First-principles data

Li4SiS4 (space group Pnma); r²SCAN with independent particles and HSE06's gap; electronic permittivity by independent particles: 4.04; Abbe number: 26.8; spread of the onset of absorption between polarisations: 0.29 eV; absorption coefficient at 589 nm: 0.00 per μm